compound & system & theory & remark & minimum log10 ratio of the uptake rate on Mo(110) to that on SiO₂ at 250 °C & upper limit of log10(R_Mo(110)/R_SiO₂) for uptake at 250 °C \\
\hline
pristine Mo(110) compared to a-SiO₂ with a surface OH density of 4.1 per nm² & initial uptake of MoCl5 after the inhibitor pivalic acid (100 Pa; a full layer wherever it stays), precursor supplied at 10 Pa & transition-state theory on optB88-vdW//r2SCAN+rVV10 (no better than guessing on published processes) & r2SCAN+rVV10 missed its lab check on sticking probabilities; first steps on ideal surfaces, not a film's selectivity; one patch of a glass that a learned potential made; the limits are for a further step that takes 1 s or no time; the slab has a lower form; this approach missed its lab check on selectivity & 1.8 & 12.3 \\